Relaxed structures from a DFT study of AlCl3 adsorbed on Al-terminated Al3Ti(110) precovered with 3.6 CH3CH(CH3)O per nm²

They can include metastable forms and reference structures, such as a clean host or a free molecule. Learned potentials proposed many of the starting structures, and made any amorphous part.

A slab (Al67C15Cl3H35O5Ti18), relaxed in rev-vdW-DF2 with the first 48 atoms held:
143
Lattice="10.842 0 0 -2.7105 12.9145 0 0 0 27.5" pbc="T T F"
Al 1.355 2.152 6
Al 4.066 2.152 6
Al 6.776 2.152 6
Al 9.487 2.152 6
Al -1.355 6.457 6
Al 1.355 6.457 6
Al 4.066 6.457 6
Al 6.776 6.457 6
Al -1.355 10.762 6
Al 1.355 10.762 6
Al 4.066 10.762 6
Al 6.776 10.762 6
Al 0 0 7.355
Ti 2.711 0 7.355
Al 5.421 0 7.355
Ti 8.132 0 7.355
Ti 0 4.305 7.355
Al 2.71 4.305 7.355
Ti 5.421 4.305 7.355
Al 8.132 4.305 7.355
Al 0 8.61 7.355
Ti 2.711 8.61 7.355
Al 5.421 8.61 7.355
Ti 8.131 8.61 7.355
Al 1.355 2.152 8.71
Al 4.066 2.152 8.71
Al 6.776 2.152 8.71
Al 9.487 2.152 8.71
Al -1.355 6.457 8.71
Al 1.355 6.457 8.71
Al 4.066 6.457 8.71
Al 6.776 6.457 8.71
Al -1.355 10.762 8.71
Al 1.355 10.762 8.71
Al 4.066 10.762 8.71
Al 6.776 10.762 8.71
Ti 0 0 10.066
Al 2.711 0 10.066
Ti 5.421 0 10.066
Al 8.132 0 10.066
Al 0 4.305 10.066
Ti 2.71 4.305 10.066
Al 5.421 4.305 10.066
Ti 8.132 4.305 10.066
Ti 0 8.61 10.066
Al 2.711 8.61 10.066
Ti 5.421 8.61 10.066
Al 8.131 8.61 10.066
Al 9.469 2.165 11.35
Al 4.08 2.144 11.413
Al 6.755 2.163 11.403
Al 1.363 6.445 11.404
Al 9.477 6.449 11.383
Al 4.074 6.46 11.384
Al 6.766 6.465 11.4
Al -1.346 10.74 11.427
Al 1.353 10.74 11.425
Al 4.074 10.758 11.424
Al 6.776 10.759 11.417
Al 1.352 2.154 11.473
Ti 8.134 0 12.707
Ti 5.408 4.323 12.702
Ti 2.716 8.589 12.744
Ti 8.141 8.577 12.742
Ti -0.002 12.909 12.749
Ti -0.007 4.337 12.821
Al 5.436 8.622 12.791
Al 8.1 4.269 12.918
Al 0.007 8.547 12.863
Al 2.714 4.295 13.01
Al 2.716 12.888 12.952
Al 0.007 0.02 13.075
Al 9.534 2.18 13.967
Al 9.466 6.458 14.006
Al 3.982 2.089 14.056
Al 6.826 2.098 14.107
Al 1.419 6.497 14.113
Al 4.107 6.538 14.075
Al 6.816 6.453 14.089
Al 4.006 10.63 14.115
Al -1.379 10.707 14.125
Al 1.337 10.713 14.139
Al 6.819 10.653 14.103
Al 1.354 2.165 14.289
O 5.39 2.486 15.245
O 5.482 6.617 15.418
O 5.405 10.709 15.401
O -0.041 10.474 15.468
Al 0.089 4.347 15.57
H 0.125 8.442 15.882
Cl 8.387 1.98 16.028
O 0.956 2.768 16.106
H 4.319 4.755 16.203
H 5.98 8.476 16.191
H 0.832 0.079 16.339
H 5.535 12.572 16.296
Cl 1.569 5.981 16.472
H 8.673 9.178 16.517
C -0.014 9.38 16.454
C 5.384 2.941 16.649
H 3.263 3.387 16.627
C 5.66 7.496 16.587
C 5.423 11.53 16.622
H 3.569 8.055 16.654
H 6.334 3.482 16.788
H 2.098 9.615 16.784
H 3.261 11.682 16.75
C 4.221 3.879 16.851
H 7.69 6.796 16.925
H 7.548 11.248 16.889
H 2.392 0.638 16.979
Cl 9.466 4.825 17.146
C 1.31 0.609 17.178
C -1.322 9.309 17.207
C 0.74 2.005 17.346
C 4.344 7.644 17.317
H 4.434 1.132 17.371
H 6.217 1.094 17.406
C 1.17 9.593 17.37
C 4.117 11.371 17.369
H -0.353 1.939 17.473
C 6.742 6.906 17.468
C 6.62 11.148 17.467
C 5.34 1.729 17.561
H 3.996 6.676 17.701
H 3.968 10.329 17.68
H 6.445 5.913 17.839
H 6.545 10.112 17.832
H -1.477 10.219 17.807
H 4.19 4.225 17.896
H -1.302 8.44 17.883
H 1.071 10.544 17.916
H 1.143 0.024 18.096
H 1.244 8.767 18.093
H 4.469 8.323 18.174
H 6.922 7.56 18.336
H 6.689 11.821 18.335
H 4.128 12 18.271
H 5.327 2.053 18.614
C 1.316 2.735 18.55
H 2.414 2.706 18.558
H 0.982 3.781 18.577
H 0.955 2.242 19.467

A slab (Al67C15Cl3H35O5Ti18), relaxed in rev-vdW-DF2 with the first 48 atoms held:
143
Lattice="10.842 0 0 -2.7105 12.9145 0 0 0 27.5" pbc="T T F"
Al 1.355 2.152 6
Al 4.066 2.152 6
Al 6.776 2.152 6
Al 9.487 2.152 6
Al -1.355 6.457 6
Al 1.355 6.457 6
Al 4.066 6.457 6
Al 6.776 6.457 6
Al -1.355 10.762 6
Al 1.355 10.762 6
Al 4.066 10.762 6
Al 6.776 10.762 6
Al 0 0 7.355
Ti 2.711 0 7.355
Al 5.421 0 7.355
Ti 8.132 0 7.355
Ti 0 4.305 7.355
Al 2.71 4.305 7.355
Ti 5.421 4.305 7.355
Al 8.132 4.305 7.355
Al 0 8.61 7.355
Ti 2.711 8.61 7.355
Al 5.421 8.61 7.355
Ti 8.131 8.61 7.355
Al 1.355 2.152 8.71
Al 4.066 2.152 8.71
Al 6.776 2.152 8.71
Al 9.487 2.152 8.71
Al -1.355 6.457 8.71
Al 1.355 6.457 8.71
Al 4.066 6.457 8.71
Al 6.776 6.457 8.71
Al -1.355 10.762 8.71
Al 1.355 10.762 8.71
Al 4.066 10.762 8.71
Al 6.776 10.762 8.71
Ti 0 0 10.066
Al 2.711 0 10.066
Ti 5.421 0 10.066
Al 8.132 0 10.066
Al 0 4.305 10.066
Ti 2.71 4.305 10.066
Al 5.421 4.305 10.066
Ti 8.132 4.305 10.066
Ti 0 8.61 10.066
Al 2.711 8.61 10.066
Ti 5.421 8.61 10.066
Al 8.131 8.61 10.066
Al 1.38 2.143 11.409
Al 6.758 2.155 11.387
Al 9.492 2.164 11.423
Al 1.364 6.451 11.376
Al 4.073 6.467 11.4
Al 6.767 6.472 11.384
Al 9.481 6.451 11.394
Al -1.358 10.738 11.412
Al 1.348 10.74 11.405
Al 4.069 10.769 11.412
Al 6.765 10.767 11.424
Al 4.065 2.135 11.473
Ti 8.131 0.029 12.732
Ti 5.433 4.34 12.693
Ti 2.701 8.592 12.742
Ti 8.119 8.587 12.734
Ti -0.005 12.865 12.706
Ti 0.008 4.344 12.839
Al -0.012 8.543 12.844
Al 5.411 8.642 12.802
Al 5.407 0.019 12.953
Al 2.753 4.26 12.951
Al 8.116 4.31 13.009
Al 0.002 0.019 13.051
Al 6.838 2.11 14.045
Al 1.398 6.484 13.99
Al 9.478 2.148 14.139
Al 1.309 2.193 14.057
Al 4.044 6.467 14.095
Al 6.723 6.518 14.094
Al 9.413 6.526 14.099
Al -1.36 10.704 14.103
Al 1.345 10.694 14.101
Al 3.988 10.671 14.066
Al 6.857 10.669 14.085
Al 4.127 2.186 14.288
O 2.636 1.707 15.337
O 5.419 10.997 15.286
O 0 10.462 15.437
O 5.604 2.291 15.473
Al -0.102 4.453 15.525
O 5.367 6.687 15.452
H -0.405 8.491 15.928
H 4.88 8.641 15.939
H -0.868 12.809 15.934
H 1.664 12.671 15.975
H 5.008 12.893 16.007
H 6.671 3.87 16.29
H 4.271 4.513 16.315
C 2.451 0.686 16.406
H 7.305 8.31 16.385
H 2.02 8.974 16.372
C 5.332 11.923 16.43
H 7.445 12.418 16.354
Cl 9.496 2.726 16.543
Cl 9.293 6.081 16.49
C 5.218 7.735 16.475
C -0.099 9.411 16.459
C 5.919 3.141 16.645
C 3.783 0.113 16.832
H 8.717 9.989 16.923
H 3.32 11.256 16.879
Cl 1.461 4.775 17.029
H 3.244 6.968 16.991
C 4.675 3.861 17.099
C 6.555 8.001 17.129
C 1.239 9.166 17.123
C 6.689 12.08 17.081
H 0.738 1.692 17.297
H 4.373 0.859 17.374
H 7.239 1.575 17.391
H 3.894 3.149 17.393
C -1.179 9.801 17.448
C 4.282 11.401 17.391
C 4.162 7.32 17.482
H 7.018 11.131 17.529
H 0.892 12.176 17.503
C 1.703 1.266 17.588
H 6.922 7.099 17.642
H 1.542 10.021 17.748
C 6.518 2.307 17.77
H 1.164 8.275 17.764
H 4.596 10.439 17.825
H 6.455 8.805 17.875
H 6.633 12.838 17.877
H 4.912 4.482 17.975
H -0.897 10.711 18.001
H 2.284 2.047 18.096
H 4.532 6.518 18.134
H 3.899 8.18 18.117
H -1.343 8.986 18.168
H 4.127 12.119 18.211
H 1.512 0.454 18.309
H 5.742 1.783 18.345
H 7.057 2.975 18.46

A slab (Al67C15Cl3H35O5Ti18), relaxed in rev-vdW-DF2 with the first 48 atoms held:
143
Lattice="10.842 0 0 -2.7105 12.9145 0 0 0 27.5" pbc="T T F"
Al 1.355 2.152 6
Al 4.066 2.152 6
Al 6.776 2.152 6
Al 9.487 2.152 6
Al -1.355 6.457 6
Al 1.355 6.457 6
Al 4.066 6.457 6
Al 6.776 6.457 6
Al -1.355 10.762 6
Al 1.355 10.762 6
Al 4.066 10.762 6
Al 6.776 10.762 6
Al 0 0 7.355
Ti 2.711 0 7.355
Al 5.421 0 7.355
Ti 8.132 0 7.355
Ti 0 4.305 7.355
Al 2.71 4.305 7.355
Ti 5.421 4.305 7.355
Al 8.132 4.305 7.355
Al 0 8.61 7.355
Ti 2.711 8.61 7.355
Al 5.421 8.61 7.355
Ti 8.131 8.61 7.355
Al 1.355 2.152 8.71
Al 4.066 2.152 8.71
Al 6.776 2.152 8.71
Al 9.487 2.152 8.71
Al -1.355 6.457 8.71
Al 1.355 6.457 8.71
Al 4.066 6.457 8.71
Al 6.776 6.457 8.71
Al -1.355 10.762 8.71
Al 1.355 10.762 8.71
Al 4.066 10.762 8.71
Al 6.776 10.762 8.71
Ti 0 0 10.066
Al 2.711 0 10.066
Ti 5.421 0 10.066
Al 8.132 0 10.066
Al 0 4.305 10.066
Ti 2.71 4.305 10.066
Al 5.421 4.305 10.066
Ti 8.132 4.305 10.066
Ti 0 8.61 10.066
Al 2.711 8.61 10.066
Ti 5.421 8.61 10.066
Al 8.131 8.61 10.066
Al 9.476 2.144 11.421
Al 1.371 2.152 11.385
Al 6.747 2.159 11.403
Al 1.356 6.449 11.412
Al -1.343 6.451 11.423
Al 4.078 6.474 11.407
Al 6.779 6.477 11.414
Al -1.347 10.748 11.373
Al 1.347 10.755 11.414
Al 4.054 10.768 11.379
Al 6.781 10.769 11.395
Al 4.069 2.172 11.467
Ti 0.005 4.274 12.724
Ti 5.43 4.341 12.739
Ti 2.726 8.622 12.742
Ti 8.142 8.625 12.729
Ti -0.019 12.884 12.689
Al 0.005 8.583 12.805
Al 5.437 8.672 12.844
Ti 5.404 12.875 12.845
Al 5.37 0.013 12.942
Al 2.718 4.282 12.958
Al 8.144 4.288 13.04
Al -2.704 12.913 13.004
Al 6.821 2.12 14.028
Al -1.35 10.709 14.048
Al 4.02 10.731 13.993
Al 1.286 2.187 14.052
Al 9.499 2.162 14.137
Al 4.103 6.519 14.106
Al 6.807 6.513 14.102
Al 9.445 6.529 14.096
Al 1.459 6.572 14.061
Al 1.368 10.685 14.131
Al 6.829 10.702 14.099
Al 3.956 2.069 14.254
O 5.441 2.7 15.212
O 0.075 6.289 15.313
O 5.46 6.779 15.444
O -0.041 10.643 15.415
O 2.507 1.999 15.501
Al 5.523 12.8 15.535
H 5.956 8.733 15.906
H 0.467 4.387 16.031
H 6.906 4.766 16.233
H 3.502 8.367 16.285
H 1.403 0.473 16.363
C 5.589 7.845 16.45
H 1.144 12.77 16.388
H 4.536 5.029 16.527
C 0.24 5.38 16.462
H -0.627 8.155 16.479
H 8.779 9.214 16.46
Cl 6.939 11.152 16.523
Cl 9.515 1.582 16.55
C 5.559 3.143 16.627
H 7.723 3.206 16.573
H 8.953 5.103 16.574
C 2.173 1.193 16.696
H 3.435 3.639 16.71
H 2.328 5.914 16.706
C 6.873 3.845 16.832
C -0.179 10.235 16.82
C -1.093 9.035 16.942
H 1.623 9.07 16.902
C 4.404 4.049 17.002
H 7.57 7.166 17.007
C 4.247 8.166 17.069
Cl 3.961 12.636 17.076
C 3.398 0.46 17.183
H 5.559 2.213 17.213
C -1.048 5.311 17.247
C 1.405 5.864 17.302
H 1.888 10.793 17.274
H -0.649 11.094 17.327
H 0.863 2.783 17.41
C 1.192 9.952 17.398
C 6.616 7.428 17.485
H 4.146 1.163 17.564
H 1.197 6.864 17.712
H 3.893 7.339 17.704
H 4.336 9.073 17.688
C 1.602 2.074 17.799
H -1.241 6.253 17.782
H 6.976 4.117 17.895
H 9.843 4.494 17.982
H -1.279 8.825 18.008
H 0.421 12.714 18.021
H 4.409 4.197 18.095
H 1.578 5.172 18.139
H 6.259 6.562 18.063
H 6.799 8.264 18.177
H 2.398 2.628 18.316
H 1.09 1.438 18.537
H 1.11 9.732 18.475

A slab (Al67C15Cl3H35O5Ti18), relaxed in rev-vdW-DF2 with the first 48 atoms held:
143
Lattice="10.842 0 0 -2.7105 12.9145 0 0 0 27.5" pbc="T T F"
Al 1.355 2.152 6
Al 4.066 2.152 6
Al 6.776 2.152 6
Al 9.487 2.152 6
Al -1.355 6.457 6
Al 1.355 6.457 6
Al 4.066 6.457 6
Al 6.776 6.457 6
Al -1.355 10.762 6
Al 1.355 10.762 6
Al 4.066 10.762 6
Al 6.776 10.762 6
Al 0 0 7.355
Ti 2.711 0 7.355
Al 5.421 0 7.355
Ti 8.132 0 7.355
Ti 0 4.305 7.355
Al 2.71 4.305 7.355
Ti 5.421 4.305 7.355
Al 8.132 4.305 7.355
Al 0 8.61 7.355
Ti 2.711 8.61 7.355
Al 5.421 8.61 7.355
Ti 8.131 8.61 7.355
Al 1.355 2.152 8.71
Al 4.066 2.152 8.71
Al 6.776 2.152 8.71
Al 9.487 2.152 8.71
Al -1.355 6.457 8.71
Al 1.355 6.457 8.71
Al 4.066 6.457 8.71
Al 6.776 6.457 8.71
Al -1.355 10.762 8.71
Al 1.355 10.762 8.71
Al 4.066 10.762 8.71
Al 6.776 10.762 8.71
Ti 0 0 10.066
Al 2.711 0 10.066
Ti 5.421 0 10.066
Al 8.132 0 10.066
Al 0 4.305 10.066
Ti 2.71 4.305 10.066
Al 5.421 4.305 10.066
Ti 8.132 4.305 10.066
Ti 0 8.61 10.066
Al 2.711 8.61 10.066
Ti 5.421 8.61 10.066
Al 8.131 8.61 10.066
Al 9.475 2.143 11.421
Al 1.371 2.152 11.385
Al 6.747 2.159 11.404
Al 1.356 6.449 11.412
Al -1.342 6.451 11.423
Al 4.078 6.474 11.408
Al 6.779 6.477 11.414
Al -1.347 10.747 11.373
Al 1.348 10.755 11.414
Al 4.055 10.768 11.378
Al 6.781 10.769 11.395
Al 4.069 2.172 11.467
Ti 0.005 4.274 12.725
Ti 5.43 4.341 12.74
Ti 2.727 8.623 12.742
Ti 8.142 8.624 12.73
Ti -0.019 12.883 12.69
Al 0.006 8.582 12.805
Al 5.438 8.672 12.844
Ti 5.403 12.875 12.845
Al 5.37 0.013 12.942
Al 2.718 4.281 12.958
Al 8.144 4.287 13.04
Al -2.705 12.913 13.004
Al 6.819 2.121 14.031
Al -1.351 10.709 14.049
Al 4.02 10.732 13.992
Al 1.286 2.186 14.052
Al 9.498 2.162 14.138
Al 4.106 6.52 14.108
Al 6.81 6.51 14.102
Al 9.447 6.528 14.096
Al 1.465 6.574 14.059
Al 1.367 10.684 14.132
Al 6.829 10.702 14.099
Al 3.954 2.066 14.252
O 5.434 2.701 15.212
O 0.082 6.28 15.308
O 5.467 6.781 15.444
O -0.043 10.634 15.417
O 2.506 1.992 15.5
Al 5.523 12.8 15.535
H 5.999 8.724 15.909
H 0.533 4.394 16.029
H 6.917 4.742 16.239
H 3.534 8.41 16.272
H 1.392 0.476 16.367
H 1.131 12.756 16.389
Cl 9.519 1.581 16.549
H 4.537 5.046 16.516
H 8.989 5 16.527
C 0.261 5.376 16.459
C 5.61 7.844 16.451
H -0.631 8.142 16.472
H 8.776 9.202 16.461
Cl 6.937 11.152 16.525
C 5.536 3.147 16.628
H 7.699 3.172 16.613
C 2.169 1.19 16.698
H 3.416 3.668 16.679
H 2.32 5.994 16.74
C 6.857 3.83 16.849
C -0.179 10.221 16.82
C -1.094 9.02 16.939
H 1.627 9.061 16.892
C 4.386 4.066 16.986
H 7.572 7.123 17.021
C 4.271 8.195 17.061
Cl 3.959 12.644 17.075
C 3.387 0.446 17.184
H 5.515 2.218 17.215
C -1.039 5.257 17.217
C 1.392 5.899 17.321
H 1.885 10.783 17.275
H -0.65 11.077 17.331
H 0.868 2.787 17.413
C 1.193 9.938 17.395
C 6.621 7.406 17.493
H 4.14 1.142 17.57
H -1.287 6.196 17.733
H 1.137 6.883 17.741
H 3.896 7.378 17.697
H 4.375 9.101 17.678
C 1.607 2.078 17.8
H 6.947 4.113 17.91
H 9.873 4.454 17.966
H -1.276 8.805 18.005
H 0.403 12.7 18.019
H 4.377 4.212 18.079
H 6.242 6.548 18.069
H 1.582 5.203 18.152
H 6.817 8.238 18.187
H 2.408 2.631 18.31
H 1.098 1.446 18.544
H 1.113 9.711 18.47

A slab (Al67C15Cl3H35O5Ti18), relaxed in rev-vdW-DF2 with the first 48 atoms held:
143
Lattice="10.842 0 0 -2.7105 12.9145 0 0 0 27.5" pbc="T T F"
Al 1.355 2.152 6
Al 4.066 2.152 6
Al 6.776 2.152 6
Al 9.487 2.152 6
Al -1.355 6.457 6
Al 1.355 6.457 6
Al 4.066 6.457 6
Al 6.776 6.457 6
Al -1.355 10.762 6
Al 1.355 10.762 6
Al 4.066 10.762 6
Al 6.776 10.762 6
Al 0 0 7.355
Ti 2.711 0 7.355
Al 5.421 0 7.355
Ti 8.132 0 7.355
Ti 0 4.305 7.355
Al 2.71 4.305 7.355
Ti 5.421 4.305 7.355
Al 8.132 4.305 7.355
Al 0 8.61 7.355
Ti 2.711 8.61 7.355
Al 5.421 8.61 7.355
Ti 8.131 8.61 7.355
Al 1.355 2.152 8.71
Al 4.066 2.152 8.71
Al 6.776 2.152 8.71
Al 9.487 2.152 8.71
Al -1.355 6.457 8.71
Al 1.355 6.457 8.71
Al 4.066 6.457 8.71
Al 6.776 6.457 8.71
Al -1.355 10.762 8.71
Al 1.355 10.762 8.71
Al 4.066 10.762 8.71
Al 6.776 10.762 8.71
Ti 0 0 10.066
Al 2.711 0 10.066
Ti 5.421 0 10.066
Al 8.132 0 10.066
Al 0 4.305 10.066
Ti 2.71 4.305 10.066
Al 5.421 4.305 10.066
Ti 8.132 4.305 10.066
Ti 0 8.61 10.066
Al 2.711 8.61 10.066
Ti 5.421 8.61 10.066
Al 8.131 8.61 10.066
Al 4.078 2.138 11.393
Al 6.765 2.142 11.4
Al 1.36 2.15 11.407
Al 9.481 2.153 11.409
Al 1.351 6.435 11.42
Al 4.064 6.437 11.411
Al 6.792 6.451 11.407
Al 9.474 6.453 11.429
Al -1.359 10.788 11.423
Al 1.363 10.764 11.426
Al 4.057 10.767 11.426
Al 6.781 10.79 11.423
Ti 5.417 4.297 12.694
Ti 2.709 8.583 12.716
Ti 8.13 8.637 12.74
Al 0 0.035 12.845
Ti 2.711 0.035 12.766
Ti 8.134 0.034 12.765
Ti -0.001 4.266 12.771
Al 2.713 12.913 12.828
Al 2.716 4.284 12.856
Al 8.121 4.29 12.873
Al 0.008 8.621 13.081
Al 5.408 8.634 13.081
Al 6.678 6.377 14.034
Al 1.352 2.142 14.071
Al 9.487 2.141 14.074
Al 4.061 2.167 14.085
Al 6.788 2.162 14.101
Al -1.279 6.376 14.088
Al 1.354 6.413 14.129
Al 4.065 6.418 14.113
Al -1.349 10.819 14.127
Al 6.775 10.82 14.13
Al 1.302 10.868 14.1
Al 4.125 10.871 14.101
O 8.088 6.672 15.246
O 2.716 10.647 15.384
O 5.417 2.074 15.465
O 2.724 6.23 15.475
O 8.136 10.985 15.484
H 2.685 8.629 15.911
H -0.001 0.072 16.053
H 5.394 0.105 16.146
H 2.671 4.253 16.116
C 2.713 9.606 16.426
C 8.138 11.993 16.548
C 5.409 1.128 16.569
C 2.731 5.263 16.573
H 4.876 9.567 16.602
H 3.221 1.269 16.729
H 4.894 5.151 16.701
C 7.943 6.733 16.702
H 0.558 9.67 16.657
H -0.549 11.958 16.733
H 7.557 1.177 16.805
H 7.361 4.648 16.816
H 0.589 5.389 16.835
H 8.782 8.722 16.779
H 5.985 11.943 16.758
H 6.915 7.103 16.878
H -0.871 7.413 17.047
H 9.098 4.936 17.086
C 8.938 7.74 17.249
C 3.988 9.711 17.239
C 8.088 5.333 17.278
C 4.034 5.402 17.342
C 1.467 9.766 17.273
C 6.653 1.325 17.416
C 4.122 1.355 17.358
C 1.505 5.499 17.436
C -1.44 11.846 17.371
C 6.884 11.832 17.384
H 4.154 6.434 17.708
H 4.059 10.695 17.729
H 6.678 2.34 17.843
H 4.136 2.371 17.793
H 1.454 10.747 17.774
H 1.527 6.511 17.87
H 6.864 10.84 17.863
H -1.404 10.859 17.859
H 3.998 8.935 18.02
H 1.434 8.985 18.05
H 4.047 0.54 18.114
H 6.678 0.598 18.244
H 4.042 4.73 18.214
H -1.412 12.62 18.152
H 6.852 12.602 18.17
H 1.466 4.765 18.255
H 8.818 7.842 18.339
H 7.918 5.345 18.366
Cl 1.615 2.166 19.64
Al 3.579 1.52 19.999
Cl 5.026 2.944 20.52
Cl 1.18 12.443 20.587

A slab (Al66C15H35O5Ti18), relaxed in rev-vdW-DF2 with the first 48 atoms held:
139
Lattice="10.842 0 0 -2.7105 12.9145 0 0 0 27.5" pbc="T T F"
Al 1.355 2.152 6
Al 4.066 2.152 6
Al 6.776 2.152 6
Al 9.487 2.152 6
Al -1.355 6.457 6
Al 1.355 6.457 6
Al 4.066 6.457 6
Al 6.776 6.457 6
Al -1.355 10.762 6
Al 1.355 10.762 6
Al 4.066 10.762 6
Al 6.776 10.762 6
Al 0 0 7.355
Ti 2.711 0 7.355
Al 5.421 0 7.355
Ti 8.132 0 7.355
Ti 0 4.305 7.355
Al 2.71 4.305 7.355
Ti 5.421 4.305 7.355
Al 8.132 4.305 7.355
Al 0 8.61 7.355
Ti 2.711 8.61 7.355
Al 5.421 8.61 7.355
Ti 8.131 8.61 7.355
Al 1.355 2.152 8.71
Al 4.066 2.152 8.71
Al 6.776 2.152 8.71
Al 9.487 2.152 8.71
Al -1.355 6.457 8.71
Al 1.355 6.457 8.71
Al 4.066 6.457 8.71
Al 6.776 6.457 8.71
Al -1.355 10.762 8.71
Al 1.355 10.762 8.71
Al 4.066 10.762 8.71
Al 6.776 10.762 8.71
Ti 0 0 10.066
Al 2.711 0 10.066
Ti 5.421 0 10.066
Al 8.132 0 10.066
Al 0 4.305 10.066
Ti 2.71 4.305 10.066
Al 5.421 4.305 10.066
Ti 8.132 4.305 10.066
Ti 0 8.61 10.066
Al 2.711 8.61 10.066
Ti 5.421 8.61 10.066
Al 8.131 8.61 10.066
Al 1.378 2.145 11.411
Al 6.755 2.159 11.4
Al 9.487 2.157 11.428
Al 1.365 6.454 11.411
Al 4.075 6.469 11.406
Al 6.768 6.475 11.397
Al 9.48 6.458 11.408
Al -1.355 10.737 11.41
Al 1.35 10.74 11.414
Al 4.071 10.763 11.42
Al 6.765 10.762 11.416
Al 4.062 2.144 11.463
Ti 8.13 0.013 12.713
Ti 5.428 4.341 12.683
Ti 8.13 8.599 12.746
Ti -0.01 12.867 12.712
Ti -0.005 4.344 12.784
Al -0.005 8.563 12.836
Ti 2.705 8.594 12.76
Al 5.42 8.63 12.819
Al 5.408 0.009 12.977
Al 10.838 0.001 13.023
Al 2.737 4.285 12.954
Al 8.111 4.302 13.005
Al 6.857 2.099 14.061
Al 1.251 2.229 14.057
Al 9.479 2.158 14.077
Al -1.359 6.479 14.062
Al 1.362 6.467 14.073
Al 4.065 6.496 14.115
Al 6.803 6.479 14.084
Al -1.37 10.72 14.104
Al 1.334 10.699 14.126
Al 3.998 10.668 14.097
Al 6.824 10.681 14.092
Al 4.095 2.173 14.245
O 2.586 1.828 15.345
O 5.561 2.345 15.448
O 5.461 6.605 15.447
O 5.411 10.912 15.379
O -0.042 10.493 15.476
H 5.131 12.89 15.949
H 1.656 0.113 16.022
H 6.369 4.176 15.995
H -0.193 8.478 15.958
H 5.749 8.548 16.129
H 1.403 12.752 16.294
H 3.911 4.273 16.42
C 5.346 11.923 16.442
H 7.49 12.251 16.439
C 2.256 0.93 16.467
C 5.868 3.328 16.499
C -0.11 9.445 16.495
C 5.561 7.548 16.564
H 3.418 7.808 16.637
H 2.041 9.398 16.662
H 8.583 9.606 16.715
H 3.258 11.504 16.837
H 7.672 7.124 16.857
H 0.496 2.09 16.986
H 7.741 2.339 16.972
C 3.506 0.325 17.071
C 4.601 3.835 17.158
C 6.682 12.011 17.15
C 4.246 7.57 17.319
C 1.161 9.449 17.32
C -1.353 9.66 17.339
C 6.738 7.147 17.44
C 4.211 11.565 17.382
C 1.404 1.694 17.468
C 6.832 2.69 17.486
H 4.126 1.073 17.581
H 4.081 3.036 17.701
H 6.922 11.061 17.654
H 4.038 6.597 17.788
H -1.319 10.645 17.832
H 0.501 12.475 17.804
H 1.96 2.537 17.902
H 4.865 4.616 17.885
H 6.577 6.151 17.881
H 1.235 10.356 17.939
H 4.399 10.594 17.867
H 6.649 12.81 17.907
H 6.362 1.834 17.996
H 1.182 8.57 17.983
H 4.272 8.335 18.11
H -1.423 8.881 18.114
H 7.135 3.426 18.247
H 4.108 12.334 18.163
H 1.094 1.02 18.283
H 6.863 7.873 18.259
